DFT results

Q: What does LDA give for ordered CdSn0.5Si0.5As2 [I-4, No. 82]?
A: The mean atomic volume is 25.2 A^3/atom.

Task: estimate the BLYP result for Li2KAs [R3m, No. 160].
Answer: mean atomic volume 26.8 A^3/atom

Q: What does PBEsol give for InAl2P2Sb [P3m1] (+1.2% biaxial strain in the (0001) plane)?
A: The near-Fermi-level density of states (DOS, window half-width ≈ 0.2 eV) is 0.129 states/eV per atom, the E_strain is 2.257 meV atom⁻¹ and the mean biaxial stress (tension positive) is 1.293 GPa.

Q: What does LDA give for NiPtGe2Si2 [R-3m, No. 166]?
A: The near-Fermi-level density of states (DOS, window half-width ≈ 0.2 eV) is 0.339 states/eV per atom.

Task: estimate the PBEsol result for CsPN2 [Fd-3m] (remark: doubtful).
Answer: formation energy per atom -0.58 eV per atom

Task: estimate the SCAN+rVV10 result for FeN2 [Pnnm, No. 58] (keeping the RuN2 lattice).
Answer: near-Fermi-level density of states (DOS, window half-width ≈ 0.2 eV) 0.492 states/eV per atom, spin polarisation near the Fermi level -44.26 % and max. atomic spin moment ms 2.684 μB

Task: estimate the r2SCAN result for ordered Sr1.5Ca2.5RuN4 [P1, No. 1].
Answer: average nearest-neighbor distance around Sr (CN = 4) 2.570 angstrom

Q: What does MACE-MPA-0 (machine-learned potential) give for GaZnBa [P4/nmm, No. 129]?
A: The GH is 14.65 GPa, the Hill Young's modulus EH is 35.24 GPa, the C11 is 55.85 GPa, the C12 is 9.24 GPa, the C13 is 13.16 GPa and the C33 is 18.18 GPa.

Q: What does LDA give for ScMgNO [P4/mmm, No. 123] (pressurized to 10 GPa)?
A: The mean atomic volume is 9.7 A^3/atom.

Task: estimate the r2SCAN result for MoP [Cmcm, No. 63].
Answer: lowest zone-center optical phonon frequency (negative if imaginary) -46.40 1/cm

Task: estimate the PET-OMAD-S (machine-learned potential) result for chalcopyrite AgAlS2 [I-42d] (+2.4% biaxial strain in the (001) plane, other dimensions held).
Answer: lowest zone-center optical phonon frequency (negative if imaginary) 41.22 1/cm

Q: What does r2SCAN give for ordered Ba0.5Sr0.5AgSb0.25As0.75 [Cm, No. 8]?
A: The formation energy per atom is -0.92 eV per atom.